{"compound": "Sr₃Au₂Al₄", "space_group": "C2/m, monoclinic", "method": "r2SCAN meta-GGA", "absorption of a small sphere in water (400 to 700 nm) [μm²/μm³]": 24, "absorption of a small sphere in water (700 to 1350 nm) [μm²/μm³]": 5.8}
{"compound": "Ca₂TaPt₃Si₄", "space_group": "P4̄m2, tetragonal", "method": "r2SCAN meta-GGA", "energy of formation [eV/atom]": -0.87}
{"compound": "KZn₃(CO₃)₄", "space_group": "R32, rhombohedral", "method": "r2SCAN meta-GGA", "electrons per atom (filled shells, K 3p)": 6.0, "band centre from the Fermi level (filled shells, K 3p) [eV]": -10.91, "electrons per atom (filled shells, Zn 3d)": 9.9, "band centre from the Fermi level (filled shells, Zn 3d) [eV]": -4.39, "electrons per atom (filled shells, C 2p)": 1.4, "band centre from the Fermi level (filled shells, C 2p) [eV]": -6.27}
{"compound": "Cu2HgI2Cl2", "space_group": "P2", "method": "HSE06 hybrid DFT", "computed band gap [eV]": 1.50}
{"compound": "Hf₂Ir₃Si", "space_group": "R3̄m, rhombohedral", "method": "r2SCAN meta-GGA", "states at the Fermi level per eV per atom of its element (Hf 5d)": 0.53, "states at the Fermi level per eV per atom of its element (Ir 5d)": 0.31, "states at the Fermi level per eV per atom of its element (Si 3p)": 0.24}
{"compound": "Sc2Pt12Ge7", "space_group": "P-6", "method": "r2SCAN meta-GGA", "volume [Å³/atom]": 16.4}
{"compound": "KLiPtBr₆", "space_group": "P312, trigonal", "method": "r2SCAN+rVV10", "energy above hull [meV/atom]": 69, "cohesive energy [eV/atom]": 2.95, "density [g/cm³]": 4.36, "formation energy with spin-orbit coupling [eV/atom]": -0.997}
{"compound": "YbSbI₆", "space_group": "C2, monoclinic", "system": "121Sb Mössbauer spectroscopy", "method": "r2SCAN+rVV10", "isomer shift against InSb (Sb) [mm/s]": -7.46, "quadrupole coupling (Sb) [mm/s]": 0.52, "field gradient Vzz (Sb) [×10²¹ V/m²]": -1.20, "field gradient's asymmetry (Sb)": 0.36}
{"compound": "RaFe₂OS₂", "space_group": "Pmmn, orthorhombic", "method": "HSE06 hybrid DFT", "computed band gap [eV]": 2.97}
{"compound": "NiCu₆Ga", "space_group": "I4/mmm, tetragonal", "method": "r2SCAN meta-GGA", "permittivity at 633 nm (ε1)": -13, "permittivity at 633 nm (ε2)": 14}
{"compound": "ScZr₄", "space_group": "I4/m, tetragonal", "method": "r2SCAN meta-GGA", "computed band gap [eV]": 0.00}
{"compound": "Sc₄Ru₅Ga", "space_group": "P4/mmm, tetragonal", "method": "r2SCAN meta-GGA", "volume [Å³/atom]": 15.7}
{"compound": "Zr₆CI₁₂", "space_group": "R3̄, rhombohedral", "method": "r2SCAN+rVV10", "mean Bader charge (Zr) [e]": 1.61, "mean Bader charge (C) [e]": -2.53, "mean Bader charge (I) [e]": -0.60}
{"compound": "Pt₈Zn₂As", "space_group": "P4/mmm, tetragonal", "method": "r2SCAN meta-GGA", "mean Bader basin volume (Pt) [Å³]": 17.0, "mean Bader basin volume (Zn) [Å³]": 9.8, "mean Bader basin volume (As) [Å³]": 13.1}
{"compound": "Sr₂AlSbSe₅", "space_group": "Cmc2₁, orthorhombic", "method": "r2SCAN+rVV10", "elastic constant (C11) [GPa]": 94.2, "elastic constant (C12) [GPa]": 26.2, "elastic constant (C13) [GPa]": 32.0, "elastic constant (C22) [GPa]": 68.2, "elastic constant (C23) [GPa]": 32.3, "elastic constant (C33) [GPa]": 62.5}
{"compound": "Ta₃CoB₇", "space_group": "Cmcm, orthorhombic", "method": "r2SCAN meta-GGA", "unscreened plasma energy of free electrons [eV]": 3.59, "least unscreened plasma energy over polarisations [eV]": 3.43, "plasmonic quality −ε1/ε2 at 633 nm": 0.04, "sunlight absorbed by an opaque piece [%]": 38, "daylight through a 10 nm film [%]": 17, "width of hyperbolic range [eV]": 0.00}